Calculated properties

| Crystal | Space group | Functional | Result |
|---|---|---|---|
| Fr2HgPo2 | C2/m | r2SCAN shifted to the HSE06 gap + spin-orbit coupling | refractive index along the b axis at 589 nm 2.43; refractive index at 25° from [001] at a wavelength of 589 nm 2.53; index of refraction at 42° to the a-axis for a wavelength of 589 nm 4.41 |
| orthorhombic Fr3PaS4 | Cmmm, No. 65 | r2SCAN+rVV10 shifted to the HSE06 gap | refractive index for 589 nm light polarised parallel to the a-axis 2.11; refractive index along the b axis at 589 nm 2.30; c-axis refractive index at 589 nm 2.24 |
| In5AtBr4 | C2/m | r2SCAN+rVV10 shifted to the HSE06 gap | refractive index at 57° from [001] at a wavelength of 589 nm 3.28; index of refraction at 31° to the a-axis for a wavelength of 589 nm 3.49; refractive index along the b axis at 589 nm 3.69 |
| tetragonal BiCd2I | I-42d, No. 122 | r2SCAN+rVV10 shifted to the HSE06 gap | ordinary index no at 589 nm (E ⊥ c) 3.47; c-axis refractive index at 589 nm 4.19 |
| CsRb2SbCl6 | R3 | r2SCAN+rVV10 shifted to the HSE06 gap | ordinary index no at 589 nm (E ⊥ c) 1.79; c-axis refractive index at 589 nm 1.77 |
| CaMo2O4 | Cm | r2SCAN+U shifted to the HSE06 gap | refractive index at 22° from [001] at a wavelength of 589 nm 2.31; refractive index along the b axis at 589 nm 2.32; index of refraction at 35° to the a-axis for a wavelength of 589 nm 2.35 |
| monoclinic K3O2S2V | P2_1/c, No. 14 | r2SCAN shifted to the HSE06 gap | refractive index along c* at a wavelength of 589 nm 1.91; refractive index for 589 nm light polarised parallel to the a-axis 1.95; refractive index along the b axis at 589 nm 2.08 |
| KZn2(BO3)Br2 | R32 | r2SCAN shifted to the HSE06 gap | ordinary index no at 589 nm (E ⊥ c) 1.61; c-axis refractive index at 589 nm 1.66 |